First-principles data

According to r²SCAN+rVV10, ScPaSe4 (space group C2/m) has a mean atoms-in-molecules (AIM) basin volume for Sc of 10.9 Å^3, a mean atoms-in-molecules (AIM) basin volume for Pa of 19.8 Å^3 and a mean atoms-in-molecules (AIM) basin volume for Se of 34.6 Å^3. At the DFT (r2SCAN) level, ordered TiSb<sub>0.5</sub>As<sub>0.25</sub>P<sub>0.25</sub> (space group P-3m1, no. 164) shows a mean atoms-in-molecules (AIM) basin volume for Ti of 10.7 Å^3, a mean atoms-in-molecules (AIM) basin volume for Sb of 29.3 Å^3, a mean atoms-in-molecules (AIM) basin volume for As of 24.3 Å^3 and a mean atoms-in-molecules (AIM) basin volume for P of 22.6 Å^3. According to DFT (r2SCAN), MgRh<sub>2</sub>In<sub>2</sub> (space group P4/mbm, no. 127) has a mean atoms-in-molecules (AIM) basin volume for Mg of 7.2 Å^3, a mean atoms-in-molecules (AIM) basin volume for Rh of 22.4 Å^3 and a mean atoms-in-molecules (AIM) basin volume for In of 18.6 Å^3. According to DFT (r2SCAN), Cr<sub>4</sub>MnAl (space group P4/mmm, no. 123) has a mean atoms-in-molecules (AIM) basin volume for Cr of 13.8 Å^3, a mean atoms-in-molecules (AIM) basin volume for Mn of 13.8 Å^3 and a mean atoms-in-molecules (AIM) basin volume for Al of 12.6 Å^3. According to r²SCAN+U+rVV10, KSrCoBr<sub>5</sub> (space group C2/c, no. 15) has a mean atoms-in-molecules (AIM) basin volume for K of 23.7 Å^3, a mean atoms-in-molecules (AIM) basin volume for Sr of 19.5 Å^3, a mean atoms-in-molecules (AIM) basin volume for Co of 14.2 Å^3 and a mean atoms-in-molecules (AIM) basin volume for Br of 43.9 Å^3. At the DFT (r2SCAN) level, CoInTaS<sub>3</sub> (space group P2<sub>1</sub>/m, no. 11) shows a mean atoms-in-molecules (AIM) basin volume for Co of 11.3 Å^3, a mean atoms-in-molecules (AIM) basin volume for In of 27.1 Å^3, a mean atoms-in-molecules (AIM) basin volume for Ta of 12.3 Å^3 and a mean atoms-in-molecules (AIM) basin volume for S of 23.7 Å^3. At the DFT (r2SCAN) level, Cu<sub>2</sub>Au<sub>8</sub>Sn (space group C2/m, no. 12) shows a mean atoms-in-molecules (AIM) basin volume for Cu of 11.1 Å^3, a mean atoms-in-molecules (AIM) basin volume for Au of 18.5 Å^3 and a mean atoms-in-molecules (AIM) basin volume for Sn of 16.9 Å^3. According to DFT (r2SCAN), Ba<sub>2</sub>Ag<sub>5</sub>Al<sub>5</sub> (space group Pmmm, no. 47) has a mean atoms-in-molecules (AIM) basin volume for Ba of 25.6 Å^3, a mean atoms-in-molecules (AIM) basin volume for Ag of 23.7 Å^3 and a mean atoms-in-molecules (AIM) basin volume for Al of 18.2 Å^3. At the DFT (r2SCAN) level, Zr<sub>3</sub>Zn<sub>3</sub>Ga (space group Imm2, no. 44) shows a mean atoms-in-molecules (AIM) basin volume for Zr of 17.1 Å^3, a mean atoms-in-molecules (AIM) basin volume for Zn of 18.7 Å^3 and a mean atoms-in-molecules (AIM) basin volume for Ga of 19.5 Å^3. At the r²SCAN+rVV10 level, Ba<sub>2</sub>AgNpSe<sub>5</sub> (space group Cmc2<sub>1</sub>, no. 36) shows a mean atoms-in-molecules (AIM) basin volume for Ag of 21.7 Å^3, a mean atoms-in-molecules (AIM) basin volume for Ba of 27.0 Å^3, a mean atoms-in-molecules (AIM) basin volume for Np of 20.0 Å^3 and a mean atoms-in-molecules (AIM) basin volume for Se of 33.1 Å^3. According to DFT (r2SCAN), KAu<sub>4</sub>In<sub>2</sub> (space group I4/mcm, no. 140) has a mean atoms-in-molecules (AIM) basin volume for K of 21.0 Å^3, a mean atoms-in-molecules (AIM) basin volume for Au of 24.7 Å^3 and a mean atoms-in-molecules (AIM) basin volume for In of 20.5 Å^3. According to DFT (r2SCAN), Sr<sub>4</sub>AuGa<sub>3</sub> (space group Pmm2, no. 25) has a mean atoms-in-molecules (AIM) basin volume for Sr of 23.3 Å^3, a mean atoms-in-molecules (AIM) basin volume for Au of 40.8 Å^3 and a mean atoms-in-molecules (AIM) basin volume for Ga of 37.5 Å^3.